ordered In$_{0.5}$Ga$_{0.5}$Sb (Cm) was studied in r²SCAN+D4, where its average volume per atom equals 32 Å³ per atom. Within PET-OMat-S (machine-learned potential), intermetallic V$_9$Ti$_2$Re (Cmmm) (+3% (010) biaxial strain) is found to have a strain energy per atom of 9.209 meV atom⁻¹ and a ⟨σ$_∥$⟩ (tension positive) of 3.279 GPa.